| formula | space group | functional | calculated lowest direct energy gap at the G0W0 level including spin–orbit interaction [eV] | calculated energy of the minimum direct gap above E_g in G₀W₀ with SO coupling [eV] |
|---|---|---|---|---|
| Cs2Cd2O3 | C2/m | G₀W₀@r2SCAN (with r2SCAN's spin-orbit coupling added) | 2.60 | 0.05 |